Calculations on the reaction Ru(EtCp)2 → C14H17Ru* + H* (by C-H scission; Ru(EtCp)2 = bis(ethylcyclopentadienyl)ruthenium) at a full inhibitor layer of thiophene (bound by thiophene → C4H3S* + ½ H2; 4.7 per nm²), less one molecule per cell, on clean (111) surface of copper (1.48 nm² cell, gas at 10 Pa) with transition-state theory on r²SCAN+rVV10 (remark: not checked against measurements; with estimated vibrations) yield an Ea(from adsorbed state, 250 °C) in the Arrhenius rate law of 1.69 eV, a log10 of the prefactor of the reaction from the adsorbed state in s⁻¹ at 250 °C of 13.9, a log10(k/s⁻¹) from the adsorbed state at 250 °C of -2.4, a common logarithm of the rate coefficient for the reverse process (per second) at 250 °C of 4.7 and a log10 of the reactive uptake coefficient at 250 °C of -12.5.
With transition-state theory on ωB97M-V//r²SCAN+rVV10, we obtain for the reaction Mo(CO)2(NO)* + H2 → Mo(CO)(NO)(H2)* + CO (with further changes of bonds, with the co-reactant's H-H bond parted) on hydroxylated monoclinic ZrO2(-111), with 4.5 bridging OH per nm², carrying the product of O-H* + Mo(MeCp)(CO)2(NO) → O-Mo(CO)2(NO)* + MeCpH (1.33 nm² cell, gas at 10 Pa) (remark: not checked against measurements; the reference surface relaxed to a lower form) an Ea(from adsorbed state, 250 °C) in the Arrhenius rate law of 0.70 eV, a log10(k/s⁻¹) from the adsorbed state at 250 °C of 3.3, a common logarithm of the rate coefficient for the reverse process (per second) at 250 °C of 12.2 and a log10 of the reactive uptake coefficient at 250 °C of -8.8.